According to r2SCAN, rhombohedral Ca4Zr3TaN8 (calcium zirconium tantalum nitride) [R-3m, rhombohedral] has an imaginary part of the interband dielectric function at 0.5 eV of 1.9, an imaginary part of the interband dielectric function at 0.75 eV of 0.47, an imaginary part of the interband dielectric function at 1 eV of 0.19, an imaginary part of the interband dielectric function at 1.25 eV of 0.10, an imaginary part of the interband dielectric function at 1.5 eV of 0.07 and an imaginary part of the interband dielectric function at 2 eV of 0.03. At the r2SCAN level, orthorhombic Ti2NbC3 (titanium niobium carbide) [Pnma, orthorhombic] shows an imaginary part of the interband dielectric function at 0.5 eV of 24, an imaginary part of the interband dielectric function at 0.75 eV of 10, an imaginary part of the interband dielectric function at 1 eV of 8.5, an imaginary part of the interband dielectric function at 1.25 eV of 8.0, an imaginary part of the interband dielectric function at 1.5 eV of 8.1 and an imaginary part of the interband dielectric function at 2 eV of 10. According to r2SCAN, NiSc6Se5 [C2/m] has an imaginary part of the interband dielectric function at 3 eV of 6.5 and an imaginary part of the interband dielectric function at 5 eV of 8.3. According to r2SCAN, hexagonal Hf-Zr-Ga compound HfZr5Ga3 [P63/mcm, hexagonal] has an imaginary part of the interband dielectric function at 0.5 eV of 26, an imaginary part of the interband dielectric function at 0.75 eV of 21, an imaginary part of the interband dielectric function at 1 eV of 24, an imaginary part of the interband dielectric function at 1.25 eV of 25, an imaginary part of the interband dielectric function at 1.5 eV of 20 and an imaginary part of the interband dielectric function at 2 eV of 20.